DFT results

## diffusive transport of ruthenium along the Σ3[1-10](111) symmetric tilt GB in copper (fcc)
RPBE results
remark: the same calculation in r2SCAN missed its lab check
migration barrier of the pair of substitutional Ru and a vacancy on Cu sites (along [1-10]): 1.13 eV
migration barrier of the pair of substitutional Ru and a vacancy on Cu sites (along [11-2]): 1.13 eV